Computed values

When Ni10Zn3Si3 (Amm2) (+1.5% biaxial strain in the (010) plane) is calculated with MACE-MPA-0 (machine-learned potential), the energy relative to the unstrained structure is 1.775 meV per atom and the mean in-plane normal stress in the tension-positive convention is 1.609 GPa.
We ran PBE on LaAsTe (Pnma) (+3.6% biaxial strain in the (001) plane, other dimensions held) and found that its energy relative to the unstrained structure is 29.90 meV per atom and its mean in-plane normal stress in the tension-positive convention is 4.268 GPa.
When GeSiO₄ (P4̄2₁m, no. 113) (+1% uniaxial strain along [001]) is calculated with PET-MAD-S 1.6 (machine-learned potential), the energy relative to the unstrained structure is 1.359 meV per atom and the longitudinal stress in uniaxial tension (+) or compression (−) is 5.052 GPa.
We ran rigid-ion Morse (force field) on Sc₂Zn₂O₅ (P6₃/mmc, no. 194) (-1.5% biaxial strain in the (11-20) plane) and found that its energy relative to the unstrained structure is 3.368 meV per atom and its mean in-plane normal stress in the tension-positive convention is -2.883 GPa.
We ran HSE06 on Al8P4Sb3As (R3m) (-4.5% biaxial strain in the (0001) plane) (remark: doubtful: it includes the strain energy of another functional's geometry) and found that its energy relative to the unstrained structure is 57.26 meV per atom.
When CdMgGa4O8 (F-43m) (-2% biaxial strain in the (001) plane) is calculated with SevenNet-0 (machine-learned potential), the energy relative to the unstrained structure is 4.286 meV per atom and the mean in-plane normal stress in the tension-positive convention is -3.059 GPa.
We ran PBE+D3(BJ) on Sb₄S₃Te₃ (C2/m, no. 12) (+2% biaxial strain in the (001) plane) and found that its energy relative to the unstrained structure is 4.227 meV per atom and its mean in-plane normal stress in the tension-positive convention is 1.150 GPa.
We ran PBEsol on IrLiCs₂C₆N₆ (Fm3̄m, no. 225) (+3.6% biaxial strain in the (001) plane) and found that its energy relative to the unstrained structure is 6.226 meV per atom and its mean in-plane normal stress in the tension-positive convention is 1.376 GPa.
When 2H-SiC (P6₃mc, no. 186) (-0.75% biaxial strain in the (0001) plane) is calculated with PBE, the energy relative to the unstrained structure is 2.276 meV per atom and the mean in-plane normal stress in the tension-positive convention is -4.533 GPa.
When a sheet of SnS2 (+0.8% uniaxial strain along a shortest lattice vector) is calculated with PET-OMat-S (machine-learned potential), the energy relative to the unstrained structure is 0.464 meV per atom and the 2D uniaxial stress σ (positive in tension) is 0.483 N/m.
We ran PBE on Al₂CS (R3m, no. 160) (-1% biaxial strain in the (0001) plane) and found that its energy relative to the unstrained structure is 2.723 meV per atom and its mean in-plane normal stress in the tension-positive convention is -2.783 GPa.
We ran MACE-MPA-0 (machine-learned potential) on Pb₂P₂O₇ (P2₁/c, no. 14) (+3% biaxial strain in the (001) plane) and found that its energy relative to the unstrained structure is 4.467 meV per atom and its mean in-plane normal stress in the tension-positive convention is 1.301 GPa.
We ran rigid-ion Morse (force field) on monoclinic ZrO₂ (P2₁/c, no. 14) (+2% uniaxial strain along [001], other dimensions held) and found that its energy relative to the unstrained structure is 3.500 meV per atom and its longitudinal stress in uniaxial tension (+) or compression (−) is 4.790 GPa.
When AlCoMnTa (F4̄3m, no. 216) (+1.5% uniaxial strain along [110], other dimensions held) is calculated with r²SCAN (remark: doubtful: it includes the strain energy of another functional's geometry), the energy relative to the unstrained structure is 10.04 meV per atom.
When Al₂NP (P3m1, no. 156) (+1.2% uniaxial strain along [1-100]) is calculated with PW91, the energy relative to the unstrained structure is 1.006 meV per atom and the longitudinal stress in uniaxial tension (+) or compression (−) is 1.786 GPa.
We ran PBEsol on In₄CdAs₄S (R3m, no. 160) (+1.5% biaxial strain in the (10-10) plane, other dimensions held) and found that its energy relative to the unstrained structure is 4.624 meV per atom and its mean in-plane normal stress in the tension-positive convention is 1.821 GPa.
When Ti₂ZrHfO₈ (Cm, no. 8) (+1.12% shear strain between [010] and [100]) is calculated with PET-MAD-S 1.6 (machine-learned potential), the energy relative to the unstrained structure is 0.050 meV per atom and the shear stress component is 0.348 GPa.
When NbZrHfN₃ (I4mm, no. 107) (-2% biaxial strain in the (110) plane) is calculated with PBEsol, the energy relative to the unstrained structure is 21.48 meV per atom and the mean in-plane normal stress in the tension-positive convention is -16.00 GPa.
When a nanosheet of Pt₃TeS₂Se₃ (+1% biaxial strain in its plane) is calculated with GFN1-xTB (tight binding), the energy relative to the unstrained structure is 1.642 meV per atom and the mean normal membrane stress (tension positive) is 0.663 N/m.
We ran MACE-MPA-0 (machine-learned potential) on a nanosheet of C (+1% biaxial strain in its plane) and found that its energy relative to the unstrained structure is 5.326 meV per atom and its mean normal membrane stress (tension positive) is 3.238 N/m.
When ZnMgO₂ (P3m1, no. 156) (+3% uniaxial strain along [0001], other dimensions held) is calculated with rigid-ion Morse (force field), the energy relative to the unstrained structure is 5.014 meV per atom and the longitudinal stress in uniaxial tension (+) or compression (−) is 4.587 GPa.
We ran Stillinger-Weber (force field) on Cd2SSe (I212121) (-2% biaxial strain in the (001) plane) and found that its energy relative to the unstrained structure is 7.275 meV per atom and its mean in-plane normal stress in the tension-positive convention is -2.267 GPa.
When NbTaLi₂O₆ (C2, no. 5) (+0.75% biaxial strain in the (001) plane) is calculated with SevenNet-0 (machine-learned potential), the energy relative to the unstrained structure is 0.902 meV per atom and the mean in-plane normal stress in the tension-positive convention is 1.530 GPa.
When YB₃O₆ (Ibam, no. 72) (-2.4% biaxial strain in the (100) plane) is calculated with PET-OMat-S (machine-learned potential), the energy relative to the unstrained structure is 14.71 meV per atom and the mean in-plane normal stress in the tension-positive convention is -10.22 GPa.
We ran PET-OMAD-S (machine-learned potential) on W2Rh2C (R-3m) (-0.75% biaxial strain in the (0001) plane) and found that its energy relative to the unstrained structure is 2.454 meV per atom and its mean in-plane normal stress in the tension-positive convention is -4.163 GPa.
When NiHI (P6₃/mmc, no. 194) (+1.5% uniaxial strain along [0001]) is calculated with PBE, the energy relative to the unstrained structure is 1.394 meV per atom and the longitudinal stress in uniaxial tension (+) or compression (−) is 1.714 GPa.
We ran optB88-vdW on MoTeSe (R3m, no. 160) (+1% biaxial strain in the (0001) plane) and found that its energy relative to the unstrained structure is 2.470 meV per atom and its mean in-plane normal stress in the tension-positive convention is 1.617 GPa.
When B1 CsF (+4.5% biaxial strain in the (001) plane) is calculated with PBEsol, the energy relative to the unstrained structure is 13.90 meV per atom and the mean in-plane normal stress in the tension-positive convention is 1.804 GPa.
When Hf2Ta5C7 (I4/mmm) (+3% uniaxial strain along [110]) is calculated with SevenNet-0 (machine-learned potential), the energy relative to the unstrained structure is 15.96 meV per atom and the longitudinal stress in uniaxial tension (+) or compression (−) is 14.35 GPa.
We ran PBE+D3(BJ) on trigonal Te (P3121) (+1.5% biaxial strain in the (10-10) plane, other dimensions held) and found that its energy relative to the unstrained structure is 4.324 meV per atom and its mean in-plane normal stress in the tension-positive convention is 1.406 GPa.
When CdZnTe2 (R3m) (-2% biaxial strain in the (0001) plane) is calculated with PET-OMat-S (machine-learned potential), the energy relative to the unstrained structure is 6.283 meV per atom and the mean in-plane normal stress in the tension-positive convention is -1.579 GPa.
When NbTaC₂ (P6̄, no. 174) (+1.6% biaxial strain in the (0001) plane) is calculated with PET-OMat-S (machine-learned potential), the energy relative to the unstrained structure is 9.894 meV per atom and the mean in-plane normal stress in the tension-positive convention is 7.819 GPa.